When Fe solute at the CSL-matched Cu(111)‖Ru(0001) interface (one solute per 0.72 nm² of interface, lattice-matched at 13:12 surface cells with a 16.1° twist, mismatch strain of -2.7% and -2.7% taken up by Ru) is calculated with r²SCAN (remark: not checked against measurements; an idealized interface, with no sites tried inside the Ru), the ΔE_seg for the most stable segregation site, bulk Cu substitutional reference (negative = attractive) is -0.45 eV.
When the gas-phase oxidative addition MoCl4 + Cl2 → MoCl6 is calculated with r²SCAN-D4 on a saddle from the learned potential OrbMol-v2 (remark: not checked against measurements; DFT didn't confirm this saddle), the relative electronic energy ΔE of the singlet TS (separated reactants as zero) is 14.4 kJ/mol.
When Cr segregated at the Σ3 (111)[1-10] symmetric tilt grain boundary in fcc Cu (solute swapped for a Cu atom 2.1 Å from the plane of the boundary, one per 0.66 nm² of boundary area) is calculated with r²SCAN (remark: this method missed its lab check), the solute segregation energy, referenced to a substitutional site in bulk Cu (negative values favour segregation) is 0.03 eV.
When the band of the bend of CH bonded to two C and Hf (the 5th highest in wavenumber of 6 such; 2 modes per cell) at the reacting site after the step O-H* + (O)2Hf(C5H5)(NMe2)* → (O)3Hf(C5H5)* + HNMe2 (earlier: HfCp(NMe2)3 binds at O-H and loses NMe2 as HNMe2, then the grafted group loses NMe2 as HNMe2 to another O-H) on a-SiO₂ with 4.1 surface OH sites per nm² (lateral cell size 1.5 nm²) is calculated with r²SCAN+rVV10 (remark: such values missed their lab check in r2SCAN+rVV10; one small patch, and a learned potential made the glass; the product may have lower forms), the lowest harmonic frequency in the band is 919 cm⁻¹, the ν̃_harm of the band's highest-wavenumber component is 927 cm⁻¹, the harmonic wavenumber for polarization perpendicular to the surface is 927 cm⁻¹ and the band position (harmonic, electric vector parallel to the surface) is 920 cm⁻¹.